Simulation summary

Formula & Symmetry & Case & Method & Remark & Result \\
\hline
amorphous Ta2O5 with 4.7 OH per nm² & - & reaction Ru(tmm)(CO)3 → Ru(tmm)(CO)2* + CO (Ru(tmm)(CO)3 = tricarbonyl(trimethylenemethane)ruthenium) at a full inhibitor layer of aniline (bound by aniline + OH* → C6H6N* + H2O; 3.9 per nm²), 1.27 nm² cell, gas at 10 Pa & transition-state theory on ωB97M-V//r2SCAN+rVV10 & not checked against measurements; from a constrained structure, not a true saddle; one patch of a glass that a learned potential made; the slab has a lower form; with estimated vibrations & log10[k(250 °C)/s⁻¹] for the adsorbed precursor state reacting -25.2 \\
Au & Fm-3m & r2SCAN structure & PBEsol + Boltzmann transport with a constant relaxation time & the same calculation in r2SCAN missed its lab check on Hall coefficients for a constant mean free path & weak-field ordinary Hall coefficient at 295 K -0.801 ×10⁻¹⁰ m³/C \\
Si(111), with one H on each top Si atom & - & etch step (*Si)GeH3 → *SiH + GeH2(g) (GeH2 leaving), 1.15 nm² cell & r2SCAN+rVV10 & the saddle covers only part of the step & ΔZPE‡ -0.08 eV \\
surface-fluorinated monoclinic HfO$_2$($\bar{1}$11) (F coverage: 18.3 atoms/nm²) & - & ligand transfer F* + B(CH3)3 → CH3* + BF(CH3)2, which hands CH3 to a top Hf atom (originally bonded to 5 F and 3 O), 1.31 nm² supercell & transition-state theory on HSE06-D3(BJ)//r2SCAN+rVV10 & r2SCAN+rVV10 missed its lab check on barriers; the starting site has a lower form; the surface is metastable, as it has a lower form & log10 of the reaction rate per free site (s⁻¹) from the gas at 1 Torr and 150 °C -11.9; log10 of the reaction rate per free site (s⁻¹) from the gas at 1 Torr and 250 °C -9.7; log10 of the reaction rate per free site (s⁻¹) from the gas at 1 Torr and 350 °C -8.2; log10 of the kinetic constant in s⁻¹ for the adsorbed molecule passing over the barrier at 150 °C -5.2; log10 of the kinetic constant in s⁻¹ for the adsorbed molecule passing over the barrier at 250 °C -2.2; log10 of the kinetic constant in s⁻¹ for the adsorbed molecule passing over the barrier at 350 °C -0.1 \\
F at a (10$\bar{1}$2)[1$\bar{2}$10] STGB in hcp Ru & - & substitutional solute on the Ru site, 1.46 atoms nm⁻² & PBEsol + Landauer transport & the same calculation in r2SCAN missed its lab check on pure metals' clean boundaries & increase in resistance-area product over the clean boundary 0.063 fΩ m²; RA 0.606 fΩ m²; 1 − T̄ (T̄ = mean electron transmission probability) 51.2 %; area-normalized Landauer conductance 0.8458 ×10¹⁵ S/m² \\
rock-salt ScS & Fm-3m & r2SCAN structure & r2SCAN + Boltzmann transport with a constant mean free path & this method missed its lab check & weak-field ordinary Hall coefficient at 295 K -1.76 ×10⁻¹⁰ m³/C \\
methylated amorphous SiO2 (a model of SiOCH), with 2.8 Si-CH3 and 1.4 OH per nm² & - & reaction O-H* + Ru(cymene)(chd) → O-Ru(cymene)(chd·H)* (Ru(cymene)(chd) = (1,3-cyclohexadiene)(p-cymene)ruthenium) at a full inhibitor layer of (dimethylamino)trimethylsilane (bound by SiMe3(NMe2) + H* → SiC3H9* + C2H7N; 0.7 per nm²), 1.45 nm² cell, gas at 10 Pa & transition-state theory on optB88-vdW//r2SCAN+rVV10 & not checked against measurements; from a constrained structure, not a true saddle; one patch of a glass that a learned potential made; the slab may have a lower form; with estimated vibrations & Arrhenius activation energy of the reaction from the adsorbed state at 250 °C 1.57 eV; log10[k(250 °C)/s⁻¹] for the adsorbed precursor state reacting -3.3; log10 of the reverse rate constant in s⁻¹ at 250 °C 1.0; log10 of the forward rate per site in s⁻¹ at 250 °C, ignoring the reverse reaction -8.4 \\
β-Si$_3$N$_4$ & - & complex of P replacing Si and an interstitial H atom, overall spin moment 0 μB when the defect charge is 0, 1 μB when it is -1 & HISS & it has rearranged away from the named sites; one charge is never the lowest (negative U) & mass-weighted structural difference ΔQ = (Σ m$_i$ ΔR_i²)^½ between charge states 0 and -1 3.19 amu^½ Å; largest atomic displacement between the 0 and -1 charge states 0.46 angstrom \\
the gas-phase reaction SiCl3(OPh) → SiCl3 + OPh & - & - & ωB97M-V//PBE0-D3(BJ) & not checked against measurements & ΔH$_{diss}$(298 K) of the bond 414.5 kJ mol⁻¹; ΔG$_{rxn}$ at 298 K and 1 bar 359 kJ mol⁻¹; ΔG$_{rxn}$ at 500 K and 1 bar 318 kJ mol⁻¹; ΔG$_{rxn}$ at 700 K and 1 bar 277 kJ mol⁻¹ \\
cuprite Cu$_2$O & - & interstitial Co atom & hybrid DFT (HSE06) & - & nearest-neighbour Co–O distance, charge state +1 1.86 angstrom; nearest-neighbour Co–O distance, charge state 0 1.86 angstrom \\
clean Mo(110) & - & surface Mo atom (bonded to 10 Mo, and to 3 C of the adsorbate; 0.1 Å above the adsorbate-free surface's top heavy atom) beside reacted thiophene (rearranged), θ = 0.89 nm⁻² & r2SCAN ΔSCF on r2SCAN+rVV10 geometries & its lab check passed, but had no case like this; other products may be lower & Fermi-referenced Mo 3d5/2 XPS binding energy calibrated to a single measured peak 227.79 eV; Mo 3d5/2 chemical shift referenced to the substrate's own Mo 3d5/2 line -0.11 eV; Mo 3d5/2 initial-state shift vs. the substrate line -0.01 eV; final-state term of ΔE$_B$(Mo 3d5/2) relative to the substrate peak -0.10 eV \\
a-InGaZnO$_4$ model prepared by cooling at 270 K/ps & - & O atom (bonded to 3 In and 1 Ga; 3.69 Å from the defect) at an O vacancy holding one H (charge +1; as H on metal; the missing O was bonded to 1 In and 2 Zn; nearest metals Zn at 1.8 Å, In at 2.2 Å, Zn at 2.3 Å, In at 2.8 Å and Ga at 3.1 Å) & HSE06 on r2SCAN geometries & such values missed their lab check; a learned potential made the glass; includes a lasting rearrangement of the glass & ¹⁷O quadrupolar coupling constant C_Q 2.22 MHz \\